According to HSEsol, a (0001)-oriented surface of D019 Co3Pt (space group No. 194) (4.1 Å thin film) has a work function φ of 4.7 eV. At the GGA-PBEsol level, a (100)-oriented surface of Cu8Si (space group No. 139) (11.3 Å thin film) shows a work function φ of 4.5 eV. According to PET-OMat-S (machine-learned potential), ZrTaCo2Ni2 (space group No. 44) has a cell volume per atom of 13 Å³ per atom. At the GGA-PBEsol level, the point defect P_C (next to 3 Mo and 1 Si) in MoSi2C3 (space group No. 186) (1-in-24 replacement) shows a density of states within about 0.4 eV of the Fermi energy of 0.332 states/eV per atom.